Formula; Space group; Functional; Bulk modulus B [GPa]
tetragonal Ag₅MgSc₄; P4/mmm; r²SCAN; 84
YPd; Cmcm; r²SCAN; 89
cubic InMgYCa; F-43m; r²SCAN; 44
tetragonal GaRhRuTa; I-4m2; r²SCAN; 250
HfGa2Al; P4/mmm; r²SCAN; 108
monoclinic C₄H₆O₃; P2₁/c; r2SCAN+rVV10; 14
monoclinic Ga₄Ca₃Sr₂; P2₁/c; r²SCAN; 30
rhombohedral HfScAs₂; R-3m; r²SCAN; 111
CaCoSnO4; Imma; r2SCAN+U; 136
orthorhombic IrInS; Pmn2₁; r²SCAN; 116
triclinic CuAs₂F₁₂; P-1; r2SCAN+rVV10; 29
orthorhombic MgCaSrSbP; Cmc2₁; r2SCAN+rVV10; 45